Simulation summary

[r2SCAN] ZrSiO4 (I41/amd), P on Si's site next to a vacancy of Zr, charge -3, atom: P with 4 O at 1.50 to 1.58 Å, part of the defect: ground-state partial charge on phosphorus from Bader analysis = 3.76 e
[r2SCAN] Co-Al compound CoAl (#221), bound P–vacancy pair, with the vacancy on the Al site,, P coordination: 8 Co + 6 Al (remark: run without spin, though r2SCAN would give the crystal moments): q_Bader(P) = -0.58 e, QTAIM atomic basin volume of P = 13.2 Å^3